Simulation summary

1. Si3N4 (amorphous, surface NH2: 4.3 nm⁻², surface NH: 4.3 nm⁻²), etch step (*N)3SiF + HF(g) + NH3(g) → (*N)2SiF2 + *NH + NH3(g) (HF breaking the Si-N back bond, with NH3 as the proton's relay), cleavage of the 1.73 Å bond of the Si initially coordinated by F at 1.60 Å and N at 1.73, 1.76 and 1.78 Å, cell area 1.16 nm²: rev-vdW-DF2//r2SCAN+rVV10 (remark: not checked against measurements; one patch of a glass that a learned potential made; one site of one small amorphous model; the surface is metastable, as it has a lower form) co-adsorption energy of both molecules before reaction (negative if bound) -1.50 eV, reaction energy (from the separated reactants to the separated products, at the best site found) -1.84 eV
2. native cobalt oxide, modelled as wurtzite CoO(0001) with 5.7 bridging OH/nm², reaction O-H* + Ru(EtCp)2 → O-Ru(EtCp)* + EtCpH (Ru(EtCp)2 = bis(ethylcyclopentadienyl)ruthenium) at a full inhibitor layer of acetylacetone (enol) (bound by Hacac + OH* → C5H7O2* + H2O; 2.8 per nm²), lateral cell area 1.40 nm², under 10 Pa of gas: transition-state theory on rev-vdW-DF2//r2SCAN+rVV10 (remark: not checked against measurements; a higher saddle may lie on the way; an unconfirmed saddle; other bonds change too; this method nearly closes the oxide's gap; with estimated vibrations) log10 of the net rate per site in s⁻¹, ignoring competing reactions (150 °C) -39.3, log10 of the net rate per site in s⁻¹, ignoring competing reactions (250 °C) -32.0, log10 of the net rate per site in s⁻¹, ignoring competing reactions (350 °C) -27.0
3. gaseous Sn(OH)(acac), name: (acetylacetonato)(hydroxo)tin: ωB97M-V//ωB97X-D3(BJ) (remark: not checked against measurements) vertical ionization energy 8.97 eV, adiabatic ionization energy 8.11 eV, vertical electron affinity 0.11 eV, adiabatic electron affinity 0.54 eV, anion vertical detachment energy 0.94 eV
4. second transition state in the aqueous cleavage of the Si-N bond of Si(NHSiH3)3-NH2 (a cluster model of silicon nitride) by HF with acetic acid, 3 further explicit waters, etchant at 1 mol/L, its parts already together, associative path; at this point: Si-N breaks: ωB97M-V/SMD//B3LYP-D4 Si-N Wiberg bond order (bond to the leaving group) 0.13, intrinsic atomic orbital charge on the central Si 1.81 e, intrinsic atomic orbital charge on the leaving N -0.83 e
5. SiMe2(NMe2)2 adsorbed on bare Rh(111), associative (non-dissociative) adsorption at 1.01 nm⁻²: r2SCAN+rVV10 net Bader charge on the adsorbate 0.18 e, work function change on adsorption -2.08 eV
6. amorphous MoO3 with 4.1 OH/nm² (model of the native oxide on Mo), tetrakis(dimethylamido)hafnium adsorbed on a full inhibitor layer of ethanol (bound by EtOH + OH* → C2H5O* + H2O; 3.4 per nm²), less one molecule per cell,, lateral cell area 1.46 nm², under 10 Pa of gas: transition-state theory on r2SCAN+rVV10 (remark: not checked against measurements; a structure isn't fully relaxed; one patch of a glass that a learned potential made; with estimated vibrations) log10 of the equilibrium fractional coverage by the intact molecule, ignoring reactions (250 °C) 0.0
7. I-covered Ti5Si3(0001) surface with Si/Ti termination (atomic I adlayer), 1.44 nm² surface supercell: harmonic free energies on RPBE//rev-vdW-DF2 (remark: not checked against measurements; rough, and ignores reactions) equilibrium coverage (200 °C, under 10 Pa of I2) 4.2 per nm², equilibrium coverage (300 °C, under 10 Pa of I2) 4.2 per nm², equilibrium coverage (400 °C, under 10 Pa of I2) 2.1 per nm²
8. amorphous Al2O3 on an amorphous In3GaZn2O8 substrate, added F atom (bonded to 3 In at 2.20 to 2.27 Å; 6.8 Å into the amorphous In3GaZn2O8 from the interface) at an O vacancy with added 2 F (charge 0; 6.6 Å into the amorphous In3GaZn2O8 from the interface) in a stack: HSE06 ΔSCF (remark: atoms' shifts narrowly missed their lab check; one small model of the interface; includes a wider rearrangement of the stack) core-level F 1s binding energy (from the valence band maximum of amorphous In3GaZn2O8, calibrated to one measured line) 682.31 eV
9. gaseous GaMe3(OH2), name: aquatrimethylgallium: PBE0-D3(BJ)//ωB97X-D3(BJ) (remark: not checked against measurements; the ion is at best metastable) anion vertical detachment energy (the anion is in loosely held pieces) 1.14 eV
10. amorphous SiO2 with 4.1 OH per nm², reaction O-H* + HfCp(NMe2)3 → O-Hf(C5H5)(NMe2)2* + HNMe2 (HfCp(NMe2)3 = (cyclopentadienyl)tris(dimethylamido)hafnium) at a full inhibitor layer of bis(dimethylamino)dimethylsilane (bound by SiMe2(NMe2)2 + H* → SiC4H12N* + C2H7N; 2.1 per nm²), 1.45 nm² cell: ωB97M-V//r2SCAN+rVV10 (remark: not checked against measurements; an unconfirmed saddle; one patch of a glass that a learned potential made; the slab has a lower form) transition-state energy (relative to the separated reactants) -0.56 eV, activation barrier (from the adsorbed state) 0.37 eV, shift of the transition-state energy by the inhibitor (inhibited less uninhibited surface, each at its best site) 1.15 eV
11. isolated neutral Fe–In atom pair, Fe → In (at rest), vs. E_lab, classical scattering on the repulsive part of V(r), lowest state found: scalar-relativistic r2SCAN (remark: not checked against measurements) nuclear stopping cross section (at 149 eV) 287 eV Å², nuclear stopping cross section (at 446 eV) 529 eV Å², nuclear stopping cross section (at 1486 eV) 939 eV Å², nuclear stopping cross section (at 4459 eV) 1510 eV Å²
12. a-InZnO (In:Zn = 1:5), Zn atom (bonded to 4 O; 3.84 Å from the defect) at interstitial H (charge +1; as a hydroxyl; nearest metals Zn at 2.4 Å, Zn at 2.5 Å, Zn at 2.5 Å, Zn at 2.6 Å and Zn at 2.7 Å): LAK on r2SCAN geometries (remark: such values missed their lab check; a learned potential made the glass; includes a lasting rearrangement of the glass) quadrupole coupling C_Q of ⁶⁷Zn -16.0 MHz